Calculated properties

binary-encounter-Bethe (BEB) theory on G0W0 levels//ωB97X-D3(BJ) gives gaseous CuCp(NMe3) (name: (cyclopentadienyl)(trimethylamine)copper) (remark: not checked against measurements) an electron-impact total ionization cross section (TICS) at 8 eV of 0.405 Å², an electron-impact total ionization cross section (TICS) at 10 eV of 1.31 Å², an electron-impact total ionization cross section (TICS) at 12 eV of 2.32 Å², an electron-impact total ionization cross section (TICS) at 15 eV of 4.90 Å², an electron-impact total ionization cross section (TICS) at 20 eV of 10.4 Å² and an electron-impact total ionization cross section (TICS) at 30 eV of 18.8 Å².

binary-encounter-Bethe (BEB) theory on G0W0 levels//ωB97X-D3(BJ) predicts that gaseous CoCp(CO)(py) (name: carbonyl(cyclopentadienyl)(pyridine)cobalt) (remark: not checked against measurements; a ground state's spin is unsure) has an electron-impact total ionization cross section (TICS) at 8 eV of 0.422 Å², an electron-impact total ionization cross section (TICS) at 10 eV of 1.45 Å², an electron-impact total ionization cross section (TICS) at 12 eV of 2.81 Å², an electron-impact total ionization cross section (TICS) at 15 eV of 5.91 Å², an electron-impact total ionization cross section (TICS) at 20 eV of 12.3 Å² and an electron-impact total ionization cross section (TICS) at 30 eV of 22.2 Å².

binary-encounter-Bethe (BEB) theory on G0W0 levels//ωB97X-D3(BJ) predicts that gaseous GeMe3 (name: trimethylgermanium) (remark: not checked against measurements) has an electron-impact total ionization cross section (TICS) at 8 eV of 0.0851 Å², an electron-impact total ionization cross section (TICS) at 10 eV of 0.452 Å², an electron-impact total ionization cross section (TICS) at 12 eV of 1.12 Å², an electron-impact total ionization cross section (TICS) at 15 eV of 2.56 Å², an electron-impact total ionization cross section (TICS) at 20 eV of 5.95 Å² and an electron-impact total ionization cross section (TICS) at 30 eV of 10.4 Å².

binary-encounter-Bethe (BEB) theory on G0W0 levels//ωB97X-D3(BJ) gives gaseous Zr(OiPr)2 (name: diisopropoxozirconium) (remark: not checked against measurements; a ground state's spin is unsure; spin-contaminated) an electron-impact total ionization cross section (TICS) at 8 eV of 1.35 Å², an electron-impact total ionization cross section (TICS) at 10 eV of 2.39 Å², an electron-impact total ionization cross section (TICS) at 12 eV of 3.62 Å², an electron-impact total ionization cross section (TICS) at 15 eV of 6.27 Å², an electron-impact total ionization cross section (TICS) at 20 eV of 12.0 Å² and an electron-impact total ionization cross section (TICS) at 30 eV of 19.8 Å².

binary-encounter-Bethe (BEB) theory on Hartree-Fock orbitals with an ωB97M-V threshold predicts that gaseous TaI2 (name: tantalum diiodide) (remark: not checked against measurements; a ground state's spin is unsure) has an electron-impact total ionization cross section (TICS) at 8 eV of 0.0810 Å², an electron-impact total ionization cross section (TICS) at 10 eV of 0.558 Å² and an electron-impact total ionization cross section (TICS) at 12 eV of 2.22 Å².

binary-encounter-Bethe (BEB) theory on G0W0 levels//ωB97X-D3(BJ) predicts that gaseous VH(vinyl)3 (name: hydridotrivinylvanadium) (remark: not checked against measurements) has an electron-impact total ionization cross section (TICS) at 8 eV of 0.0300 Å², an electron-impact total ionization cross section (TICS) at 10 eV of 0.315 Å², an electron-impact total ionization cross section (TICS) at 12 eV of 1.75 Å², an electron-impact total ionization cross section (TICS) at 15 eV of 4.30 Å², an electron-impact total ionization cross section (TICS) at 20 eV of 8.81 Å² and an electron-impact total ionization cross section (TICS) at 30 eV of 15.2 Å².

binary-encounter-Bethe (BEB) theory on G0W0 levels//ωB97X-D3(BJ) gives gaseous Ru(acac)(cod) (name: (acetylacetonato)(1,5-cyclooctadiene)ruthenium) (remark: not checked against measurements) an electron-impact total ionization cross section (TICS) at 8 eV of 0.165 Å², an electron-impact total ionization cross section (TICS) at 10 eV of 1.66 Å², an electron-impact total ionization cross section (TICS) at 12 eV of 3.96 Å², an electron-impact total ionization cross section (TICS) at 15 eV of 8.97 Å², an electron-impact total ionization cross section (TICS) at 20 eV of 18.8 Å² and an electron-impact total ionization cross section (TICS) at 30 eV of 32.7 Å².

binary-encounter-Bethe (BEB) theory on G0W0 levels//ωB97X-D3(BJ) gives gaseous ZrMe2 (name: dimethylzirconium) (remark: not checked against measurements; a ground state's spin is unsure) an electron-impact total ionization cross section (TICS) at 8 eV of 0.639 Å², an electron-impact total ionization cross section (TICS) at 10 eV of 1.61 Å², an electron-impact total ionization cross section (TICS) at 12 eV of 2.88 Å², an electron-impact total ionization cross section (TICS) at 15 eV of 4.84 Å², an electron-impact total ionization cross section (TICS) at 20 eV of 7.87 Å² and an electron-impact total ionization cross section (TICS) at 30 eV of 11.4 Å².

binary-encounter-Bethe (BEB) theory on G0W0 levels//ωB97X-D3(BJ) gives gaseous MoCp(OMe)2 (name: (cyclopentadienyl)dimethoxomolybdenum) (remark: not checked against measurements) an electron-impact total ionization cross section (TICS) at 8 eV of 0.760 Å², an electron-impact total ionization cross section (TICS) at 10 eV of 1.70 Å², an electron-impact total ionization cross section (TICS) at 12 eV of 3.41 Å², an electron-impact total ionization cross section (TICS) at 15 eV of 6.34 Å², an electron-impact total ionization cross section (TICS) at 20 eV of 12.3 Å² and an electron-impact total ionization cross section (TICS) at 30 eV of 20.7 Å².

binary-encounter-Bethe (BEB) theory on G0W0 levels//ωB97X-D3(BJ) gives gaseous GeMe3(NEtMe) (name: (ethylmethylamino)trimethylgermane) (remark: not checked against measurements) an electron-impact total ionization cross section (TICS) at 8 eV of 0.00324 Å², an electron-impact total ionization cross section (TICS) at 10 eV of 0.375 Å², an electron-impact total ionization cross section (TICS) at 12 eV of 1.16 Å², an electron-impact total ionization cross section (TICS) at 15 eV of 3.56 Å², an electron-impact total ionization cross section (TICS) at 20 eV of 9.42 Å² and an electron-impact total ionization cross section (TICS) at 30 eV of 17.7 Å².

binary-encounter-Bethe (BEB) theory on G0W0 levels//ωB97X-D3(BJ) predicts that gaseous Nb(OMe)3 (name: trimethoxoniobium) (remark: not checked against measurements) has an electron-impact total ionization cross section (TICS) at 8 eV of 1.12 Å², an electron-impact total ionization cross section (TICS) at 10 eV of 1.94 Å², an electron-impact total ionization cross section (TICS) at 12 eV of 3.01 Å², an electron-impact total ionization cross section (TICS) at 15 eV of 5.08 Å², an electron-impact total ionization cross section (TICS) at 20 eV of 9.27 Å² and an electron-impact total ionization cross section (TICS) at 30 eV of 15.2 Å².

binary-encounter-Bethe (BEB) theory on G0W0 levels//ωB97X-D3(BJ) predicts that gaseous HfOBr (name: bromooxohafnium) (remark: not checked against measurements) has an electron-impact total ionization cross section (TICS) at 8 eV of 0.0219 Å², an electron-impact total ionization cross section (TICS) at 10 eV of 0.364 Å², an electron-impact total ionization cross section (TICS) at 12 eV of 1.02 Å², an electron-impact total ionization cross section (TICS) at 15 eV of 2.99 Å², an electron-impact total ionization cross section (TICS) at 20 eV of 5.59 Å² and an electron-impact total ionization cross section (TICS) at 30 eV of 8.56 Å².

binary-encounter-Bethe (BEB) theory on G0W0 levels//ωB97X-D3(BJ) predicts that gaseous Mo(EtCp) (name: (ethylcyclopentadienyl)molybdenum) (remark: not checked against measurements) has an electron-impact total ionization cross section (TICS) at 8 eV of 0.790 Å², an electron-impact total ionization cross section (TICS) at 10 eV of 2.42 Å², an electron-impact total ionization cross section (TICS) at 12 eV of 4.16 Å², an electron-impact total ionization cross section (TICS) at 15 eV of 7.44 Å², an electron-impact total ionization cross section (TICS) at 20 eV of 12.9 Å² and an electron-impact total ionization cross section (TICS) at 30 eV of 20.2 Å².

binary-encounter-Bethe (BEB) theory on G0W0 levels//ωB97X-D3(BJ) predicts that gaseous W(CO)(NH3) (name: ammine(carbonyl)tungsten) (remark: not checked against measurements) has an electron-impact total ionization cross section (TICS) at 8 eV of 1.76 Å², an electron-impact total ionization cross section (TICS) at 10 eV of 3.75 Å², an electron-impact total ionization cross section (TICS) at 12 eV of 5.37 Å², an electron-impact total ionization cross section (TICS) at 15 eV of 7.23 Å², an electron-impact total ionization cross section (TICS) at 20 eV of 9.93 Å² and an electron-impact total ionization cross section (TICS) at 30 eV of 13.3 Å².

binary-encounter-Bethe (BEB) theory on Hartree-Fock orbitals with an ωB97M-V threshold gives gaseous W(CO)4(py) (name: tetracarbonyl(pyridine)tungsten) (remark: not checked against measurements) an electron-impact total ionization cross section (TICS) at 8 eV of 0.345 Å², an electron-impact total ionization cross section (TICS) at 10 eV of 1.71 Å², an electron-impact total ionization cross section (TICS) at 12 eV of 3.06 Å², an electron-impact total ionization cross section (TICS) at 15 eV of 5.12 Å², an electron-impact total ionization cross section (TICS) at 20 eV of 9.60 Å² and an electron-impact total ionization cross section (TICS) at 30 eV of 17.8 Å².

binary-encounter-Bethe (BEB) theory on G0W0 levels//ωB97X-D3(BJ) gives gaseous Mo(C6H6)(CO)2 (name: (benzene)dicarbonylmolybdenum) (remark: not checked against measurements) an electron-impact total ionization cross section (TICS) at 8 eV of 0.666 Å², an electron-impact total ionization cross section (TICS) at 10 eV of 2.11 Å², an electron-impact total ionization cross section (TICS) at 12 eV of 3.63 Å², an electron-impact total ionization cross section (TICS) at 15 eV of 6.34 Å², an electron-impact total ionization cross section (TICS) at 20 eV of 11.9 Å² and an electron-impact total ionization cross section (TICS) at 30 eV of 19.9 Å².